DFT results

Within r2SCAN, hexagonal P4Rh6Sc (space group P-6) is found to have an interband imaginary permittivity ε″ at 3 eV of 16 and an interband imaginary permittivity ε″ at 5 eV of 10.
Within r2SCAN+rVV10, YIn2AlS6 (space group C2/c) is found to have an energy offset between the first and second valence bands of 0.17 eV.
Zr2Ta (space group Cm) was studied in r2SCAN, where its color coordinate L* equals 78, its CIE 1976 a* coordinate equals 3, its b* equals 4 and its chroma C* equals 5.
cubic Ir2Se4Zn (space group Fd-3m) was studied in r2SCAN, where its principal EFG component V_zz at the Zn site equals 0.00 ×10²¹ V/m², its principal EFG component V_zz at the Se site equals 2.69 ×10²¹ V/m² and its selenium electric field gradient (EFG) asymmetry parameter equals 0.00.
tetragonal F6FeInLi (space group P42nm) was studied in r2SCAN+U, where its effective mass of electrons in the (001) plane equals 0.62 m0 and its electron effective mass m_e* along the c direction equals 0.58 m0.
orthorhombic MgPPt (space group Pmc21) was studied in r2SCAN, where its average Mg Bader charge equals 1.68 e, its average Pt Bader charge equals -0.93 e and its average P Bader charge equals -0.75 e.
Within r2SCAN, LiEr2(SO4)2F3 (space group Pbcn) is found to have an electron effective mass along a of 1.5 m0, a m_e* along b of 2.0 m0 and an electron effective mass m_e* along the c direction of 2.4 m0.
tetragonal AgGa2Sc6 (space group P42/mnm) was studied in r2SCAN, where its Sc 3d PDOS at E_F (states/eV/Sc atom) equals 0.99, its Ag 4d PDOS at E_F (states/eV/Ag atom) equals 0.066, its Ga 4s PDOS at E_F (states/eV/Ga atom) equals 0.015 and its Ga 4p PDOS at E_F (states/eV/Ga atom) equals 0.22.
Within r2SCAN, orthorhombic Ga3LaO7Sr (space group Cmm2) is found to have a principal EFG component V_zz at the Sr site of -8.04 ×10²¹ V/m², a strontium electric field gradient (EFG) asymmetry parameter of 0.24, an unsigned quadrupole coupling constant (QCC) of Sr of 59.3 MHz, a highest-frequency Sr NQR line of 9.84 MHz, a principal EFG component V_zz at the La site of -20.4 ×10²¹ V/m² and a lanthanum electric field gradient (EFG) asymmetry parameter of 0.10.
Within HSE06, monoclinic Ce4O4Te4Ti (space group C2/m) is found to have a calculated minimum direct band gap of 0.49 eV.
Ca2(CO3)F2 (space group Pbcn) was studied in r2SCAN, where its elastic modulus c44 equals 45.5 GPa, its elastic modulus c55 equals 49.6 GPa and its elastic modulus c66 equals 35.4 GPa.
Within HSE06, triclinic Br4CuRbTl (space group P-1) is found to have a calculated minimum direct band gap of 1.67 eV and a calculated band gap in the presence of spin-orbit coupling of 1.51 eV.
Within r2SCAN, hexagonal GaMg5 (space group P-6m2) is found to have a hyperbolic spectral bandwidth Δ(ħω) of 0.00 eV and an average interband contribution to Im(ε) in the 800–2500 nm range of 81.
orthorhombic AlSb2Zr (space group Amm2) was studied in r2SCAN (remark: metallic, and in good metals electrons carry most of the heat), where its electron thermal conductivity k_e at 300 K (WF law) equals 35 W/(m K), its B/G equals 1.63, its speed of longitudinal sound waves equals 4.77 km/s, its transverse wave speed c_T equals 2.77 km/s, its average sound velocity equals 3.08 km/s, its Debye temperature θ_D equals 322 K and its minimum lattice thermal conductivity equals 0.71 W/(m K).
trigonal As2CaNi2Y (space group P-3m1) was studied in r2SCAN, where its plasma frequency equals 3.52 eV, its rms band velocity at the Fermi level equals 5.82 ×10⁵ m/s, its figure of merit ρ_0λ equals 23.7 ×10⁻¹⁶ Ω m², its minimum unscreened plasma frequency equals 0.53 eV, its largest principal value of ω_p equals 4.30 eV and its ρ × λ (best axis) equals 16.0 ×10⁻¹⁶ Ω m².
tetragonal DyFe2Ge2 (space group I4/mmm) was studied in r2SCAN, where its M_tot (excl. 4f) equals 5.28 μB per formula unit, its magnetisation excluding the 4f contribution equals 0.74 T and its P(E_F) in % without 4f magnetic moments equals -4.
tetragonal GaLaMg2Sn (space group I4mm) was studied in r2SCAN (remark: metallic, and in good metals electrons carry most of the heat), where its B/G equals 1.91, its speed of longitudinal sound waves equals 4.34 km/s, its transverse wave speed c_T equals 2.41 km/s, its average sound velocity equals 2.69 km/s, its Debye temperature θ_D equals 274 K and its minimum lattice thermal conductivity equals 0.60 W/(m K).
Within r2SCAN, hexagonal Cu2LaPt3 (space group P6/mmm) is found to have a σ_abs/V for a small spherical nanoparticle in water at λ = 400–700 nm of 16 μm²/μm³ and a σ_abs/V for a small spherical nanoparticle in water at λ = 700–1350 nm of 4.0 μm²/μm³.
Within r2SCAN+rVV10, Pt2SnSe6 (space group C2/m) is found to have a m_h* (6° from a) of 0.27 m0, a hole effective mass along [010] of 1.6 m0 and a m_h at 6° to the (001) plane normal of 1.8 m0.
triclinic C14H26N2O12Zn (space group P-1) was studied in r2SCAN+SOC, where its spin splitting of the valence band equals 0.00 meV, its valence-band spin-splitting coefficient α equals 0.00 eV Å, its CB spin splitting equals 0.00 meV and its spin-splitting parameter α of the conduction band equals 0.00 eV Å.
C22H26CdN4O6 (space group C2) was studied in r2SCAN+rVV10, where its n(C 2p) per atom summed over filled states equals 2.7, its DOS-weighted average of E − E_VBM over occupied C 2p states equals -4.68 eV, its n(O 2p) per atom summed over filled states equals 4.7 and its DOS-weighted average of E − E_VBM over occupied O 2p states equals -2.92 eV.
Within r2SCAN shifted to the HSE06 gap, orthorhombic F11YZr2 (space group Ibam) is found to have a photon energy at which the direct absorption coefficient reaches 1 μm⁻¹ of 8.48 eV, a calculated absorption edge offset above E_g of 0.28 eV, a photon energy at which the direct absorption coefficient reaches 10 μm⁻¹ of 8.88 eV, a direct absorption coefficient at 589 nm of 0.00 per μm and an ideal solar cell efficiency for a 0.5 μm thick absorber with direct absorption only of 0.0 %.
hexagonal Ca3Ga3Ge2Ni (space group P-62m) was studied in r2SCAN, where its interband imaginary permittivity ε″ at 0.5 eV equals 21, its interband imaginary permittivity ε″ at 0.75 eV equals 16, its interband imaginary permittivity ε″ at 1 eV equals 21, its interband imaginary permittivity ε″ at 1.25 eV equals 33, its interband imaginary permittivity ε″ at 1.5 eV equals 29 and its interband imaginary permittivity ε″ at 2 eV equals 29.
Within r2SCAN, tetragonal IrNiTiZn (space group I-4m2) is found to have a mean atoms-in-molecules (AIM) basin volume for Ti of 9.0 Å^3, a mean atoms-in-molecules (AIM) basin volume for Ni of 12.7 Å^3, a mean atoms-in-molecules (AIM) basin volume for Ir of 20.3 Å^3 and a mean atoms-in-molecules (AIM) basin volume for Zn of 11.2 Å^3.
Within r2SCAN+rVV10, trigonal ordered Mg0.2Hg0.8Te (space group P3m1) is found to have an elastic modulus c11 of 59.9 GPa, an elastic modulus c12 of 36.6 GPa, an elastic modulus c13 of 28.0 GPa, an elastic modulus c33 of 70.8 GPa, an elastic modulus c44 of 10.4 GPa and an elastic modulus c14 of 0.0 GPa.
Ca2Pt7AlAs3 (space group I-4m2) was studied in r2SCAN, where its elastic modulus c11 equals 202 GPa, its elastic modulus c12 equals 106 GPa, its elastic modulus c13 equals 122 GPa, its elastic modulus c33 equals 215 GPa, its elastic modulus c44 equals 51.3 GPa and its elastic modulus c66 equals 34.2 GPa.
orthorhombic AuCa6Pt5 (space group Immm) was studied in r2SCAN, where its DOS(E_F) (with SOC) equals 0.17 per eV per atom.
Ca3MgAl8 (space group R3m) was studied in r2SCAN, where its elastic modulus c11 equals 112 GPa, its elastic modulus c12 equals 37.8 GPa, its elastic modulus c13 equals 35.6 GPa, its elastic modulus c33 equals 117 GPa, its elastic modulus c44 equals 35.3 GPa and its elastic modulus c14 equals 2.9 GPa.
tetragonal Al2NbZr (space group P4/mmm) was studied in r2SCAN, where its Zr 4d PDOS at E_F (states/eV/Zr atom) equals 0.63, its Nb 4d PDOS at E_F (states/eV/Nb atom) equals 0.86 and its Al 3p PDOS at E_F (states/eV/Al atom) equals 0.17.
orthorhombic Au3Cu4Zn4 (space group Immm) was studied in r2SCAN, where its σ_abs/V for a small spherical nanoparticle in water at λ = 400–700 nm equals 22 μm²/μm³ and its σ_abs/V for a small spherical nanoparticle in water at λ = 700–1350 nm equals 3.3 μm²/μm³.
trigonal Al2NiPd3Zr2 (space group P3m1) was studied in r2SCAN, where its principal EFG component V_zz at the Ni site equals -1.60 ×10²¹ V/m², its nickel electric field gradient (EFG) asymmetry parameter equals 0.00, its unsigned quadrupole coupling constant (QCC) of Ni equals 6.27 MHz and its highest-frequency Ni NQR line equals 3.13 MHz.
monoclinic Al2Mo3Si4 (space group C2) was studied in r2SCAN, where its maximum ρλ over the transport axes equals 32.2 ×10⁻¹⁶ Ω m².